According to r2SCAN, potassium at the zirconium position (KZr) in ordered Hf0.5Zr0.5O2 [#4] (atomically ordered alloy) has an unpaired electron count at charge +1 of 0.0, an unpaired electron count at charge -2 of 1 and an unpaired electron count at charge -3 of 0.0.
At the r2SCAN level, interstitial Cl in InAlP2 [P-4m2] (remark: the spin is unsure; a lower state may be missing) shows an unpaired electron count at charge +1 of 0.0, an unpaired electron count at charge 0 of 1, an unpaired electron count at charge -1 of 0.0 and a Cl site-projected magnetic moment inside the PAW augmentation sphere, defect charge 0 of 0.09 μ_B.